{"compound": "Mn solute at the Σ9 (221)[1-10] STGB in fcc Rh", "system": "on Rh sites, solute coverage 4.62 atoms/nm²", "method": "DFT-PBEsol", "magnetic moment of the Mn solute [μB]": 3.07}
{"compound": "Mn substituting for Al at the Σ5 (210)[001] symmetric tilt grain boundary in CsCl-type NiAl", "system": "1.36 solute atoms per nm²", "method": "DFT (LDA)", "magnetic moment of the Mn solute [μB]": 3.21}